At the RPBE on r²SCAN geometries level, an extra Ru atom in amorphous WN (relaxed from the largest voids, mean over sites) (remark: not checked against measurements; a learned potential made the glass) shows an E_sol vs. bulk Ru of 0.98 eV.
According to r²SCAN+rVV10//rev-vdW-DF2, the elementary step *SiCl2N(C(CH3)(NCH(CH3)2))(CH(CH3)2) → *SiCl2 + *iPr-amd on the Si termination of CoSi2(111) (iPr-amd: N,N'-diisopropylacetamidinate) (remark: not checked against measurements) has a reaction energy at infinite separation of the adsorbed species of -0.15 eV.
According to HSE06 on r²SCAN+rVV10 geometries, polar orthorhombic (Pca21) HfO2 with Sn on 18.8% of the cation sites (stress-free, one quasi-random Hf26Sn6O64 cell, uniform polarization reversal through the tetragonal structure) (remark: not checked against measurements; the tetragonal structure is distorted) has a ferroelectric switching barrier of 59.4 meV per formula unit.
According to ωB97X-D3(BJ), gaseous MnOCl2⁻ (quintet, anion of: dichlorooxomanganese) has a Mn-O internuclear distance of 1.763 Å, a distance from central Mn to ligand Cl of 2.291 Å, a Cl–Mn–Cl angle of 111 degrees and a Cl–Mn–O angle of 124 degrees.
At the r²SCAN+rVV10 level, the reaction Si-CH3 + H2O → Si-OH + CH4 of one molecule with one Si-CH3 bond in organosilicate glass (SiCOH) with two methyl groups to three Si (modelled as Si27C18O45H54) (at one 1.83 Å bond picked for a low transition state, with the attacked Si bonded to 3 O and 1 C, and the leaving C to 3 H and 1 Si at angles of 110°, 111° and 113° to the bond, in the product) (remark: the glass is a bond-switching model) shows an attacked-Si Bader charge of 3.26 e and a QTAIM charge of the molecule's O atom of -1.48 e.
At the PBE0-D3(BJ)/SMD//B3LYP-D4 with 12 explicit outer waters level, [Ru(NH3)4(H2O)2]²⁺(aq) + NH3(aq) ⇌ [Ru(NH3)5(H2O)]²⁺(aq) + H2O (remark: the same calculation in ωB97M-V/SMD missed its lab check; the method's mean absolute error on like measurements is 2.2 log units) shows a log stability constant (log₁₀ K) at 25 °C of 5.4.
At the HSE level, free-standing 2H-MoTe2 monolayer with an adsorbed Co atom (remark: the same atoms are lower as another defect; such sites, shapes and spins missed their lab check) shows a Bader charge of the Co atom in charge state 0 of 0.38 e, a minimum Co–Te distance for defect charge -1 of 2.52 Å, a height of the Co atom above the outermost atomic plane (q = -1) of 1.24 Å and a Bader charge of the Co atom in charge state -1 of 0.34 e.
At the HSE06 ΔSCF level, a Si atom (bonded to 2 O at 1.65 Å, 1 B at 1.97 Å and 1 Ge at 2.44 Å; bonded to the added B; 0.5 Å into the amorphous SiO2 from the interface) at a Si dangling bond (backed by two Si and one Ge, a centre of the Pb family) with B in place of the Si (charge 0; 1.2 Å into the Si0.5Ge0.5 from the interface) in a stack of SiO2 on Si0.5Ge0.5(001) pseudomorphic to Si (remark: atoms' shifts narrowly missed their lab check; one small model of the interface; the alloy is an ordered stand-in; the frozen core made Si's shifts 12% too large in test molecules) shows a Si 2p binding energy shift with respect to the same atom without the defect of -0.05 eV.
According to r²SCAN with half a core hole, an O atom (of a hydroxyl; neighbours Zn at 2.02 Å (which has 4 O), In at 2.23 Å (6 O), In at 2.50 Å (6 O); H at 0.993 Å; 0.99 Å from the defect) at interstitial H (charge +1; as a hydroxyl; nearest metals Zn at 2.1 Å, Zn at 2.4 Å, In at 2.6 Å, In at 2.7 Å and Zn at 2.7 Å) in amorphous In-Zn oxide (In:Zn = 1:3) (1 eV broadening, energy scale calibrated to ZnO's measured peak) (remark: not checked against measurements; a learned potential made the glass; includes a lasting rearrangement of the glass) has an absolute height of the 1st of 3 peaks in the oxygen K-edge absorption spectrum of 0.74 Mb, an O K-edge XAS peak cross-section (peak 2 of 3) of 1.21 Mb and a photoabsorption cross-section σ at the 3rd of 3 O K-edge peaks of 0.80 Mb.
According to LAK on r²SCAN geometries, an O atom (neighbours Zn at 1.95 Å (which has 4 O), Zn at 2.03 Å (4 O), Zn at 2.10 Å (4 O), In at 2.12 Å (4 O); 2.12 Å from the defect) at an O vacancy (charge +2; the missing O was bonded to 2 In and 2 Zn; nearest metals Zn at 2.0 Å, Zn at 2.4 Å, In at 2.4 Å, In at 2.7 Å and Zn at 3.0 Å) in a-InGaZnO (In:Ga:Zn = 5:1:6) (remark: such values missed their lab check; a learned potential made the glass) has a C_Q(¹⁷O) of -1.31 MHz and a quadrupolar asymmetry parameter η_Q of 0.09.
At the optB88-vdW//rev-vdW-DF2 level, the reaction of adsorbed N2H4 with adsorbed O to give adsorbed NH2NH and adsorbed OH on Ru(0001) pre-covered with 5.9 O atoms per nm² (supercell area of 1.02 nm²) (remark: not checked against measurements) shows a reaction energy at infinite separation of the adsorbed species of -0.16 eV.
According to HSE06 on r²SCAN+rVV10 geometries, a polar o-phase (Pca21) Hf0.5Zr0.5O2 (001) film with 6 layers of metal ions and vacuum on both sides (polar axis c, Hf and Zr in alternate planes, in-plane lattice relaxed, with areas as cut, with 1 × (OH⁻ added on the positive face and H⁺ added on the negative face) per 26 Å² cell) (remark: not checked against measurements; rough, as the bare film leaves this phase) has an E(products) − E(reactants) per pair of charges put on the faces when the bare slab takes up H2O of 1.165 eV.
According to ωB97M-V//ωB97X-D3(BJ), the gas-phase ion-pair formation e⁻ + SiMe2(NHMe) → SiMe2⁻ + NHMe⁺ (rearranged) + e⁻ (remark: not checked against measurements) has a thermochemical onset at 0 K of 8.65 eV.
According to RPBE-D3//r²SCAN+rVV10, CO2 adsorbed on Cl-terminated Si(100)-(2×1) with one Cl per dimer atom (molecular adsorbate, areal density 0.85 nm⁻²) (remark: not checked against measurements) has an electronic adsorption energy ΔE_ads, exothermic negative of -0.12 eV.
At the r²SCAN+rVV10 level, wurtzite Al0.75Sc0.25N doped with 16.7% Ga on the cation sites (film orientation (0001), +3% biaxial strain, Al28Sc12Ga8N48 simulation cell, one quasi-random structure) shows a cell volume normalized per cation site of 23.41 Å^3, a c-to-a ratio of 1.471, a ū (cell-averaged internal parameter) of 0.4032 and an average in-plane stress (positive = tensile, negative = compressive) of 9.2 GPa.
At the rev-vdW-DF2 level, SiH3SiH2SiH2 adsorbed on Ni-terminated δ-Ni2Si(100) (axes b < a < c) (remark: this method missed its lab check; an adsorbate has partly split) shows a formation energy w.r.t. SiH4(g) + H2(g) of -3.74 eV.